First-principles data

| compound | case | theory | remark | maximum force opposing ejection of the Cl atom [eV/Å] | displacement of Cl along the outward surface normal at the maximum restoring force [angstrom] | ejection angle from the surface normal as the Cl clears the surface [°] | in-plane kinetic energy of Cl on leaving the surface [eV] | total kinetic energy of the slab atoms at the moment the Cl comes clear [eV] | greatest atomic displacement in the substrate at the instant the recoiling Cl escapes [angstrom] |
|---|---|---|---|---|---|---|---|---|---|
| initially bare Ge(100), with buckled dimers (p(2×2)), then modified (added HCl: 0.8 per nm²) | recoil ejection of Cl from the surface, kick along the outward normal to the Cl atom, which has 1 Cl-Ge bond to the surface and is outermost, 1.28 nm² cell at 0 K, one trajectory after a recoil of 4.011 eV | r²SCAN molecular dynamics | - | 2.10 | 0.58 | 16 | 0.05 | 0.12 | 0.37 |
| initially bare Pt(111), then modified (added Cl: 1.2 per nm²) | recoil ejection of Cl from the surface, kick along the outward normal to the Cl atom, which has 3 Cl-Pt bonds to the surface and is outermost, 0.80 nm² cell at 0 K, one trajectory after a recoil of 3.014 eV | r²SCAN molecular dynamics | - | 1.76 | 0.83 | 1 | 0.00 | 0.16 | 0.18 |
| Cl-modified Mo(110) (10.7 Cl nm⁻² added to the bare surface) | recoil ejection of Cl from the surface, PKA: outermost Cl with 1 Cl–Mo bond to the surface, E_PKA = 3.488 eV, direction: outward normal, cell: 0.84 nm², temperature: 0 K, one trajectory | r²SCAN molecular dynamics | - | 1.59 | 0.58 | 0 | 0.00 | 0.18 | 0.30 |
| α-Al2O3(0001), initially bare, with O replaced by 2 Cl at 2.9 per nm² | recoil ejection of Cl from the surface, 1.37 nm² slab at 0 K, Cl launched at 7.816 eV along the outward normal from 0.24 Å below the top atom, 2 bonds to substrate Al, single run | r²SCAN molecular dynamics | the fragment may still share charge with the slab where its flight was stopped | 3.04 | 0.80 | 7 | 0.03 | 0.35 | 0.82 |
| reconstructed NH2- and NH-terminated amorphous Si3N4 surface with 3.4 HCl/nm² added | recoil ejection of Cl from the surface, kick along the outward normal to the Cl atom, which has no covalent bonds to the surface and lies 1.36 Å below the highest atom, 1.16 nm² cell at 0 K, one trajectory after a recoil of 5.67 eV | r²SCAN molecular dynamics | a learned potential made the glass | 0.75 | 1.52 | 4 | 0.02 | 0.07 | 0.42 |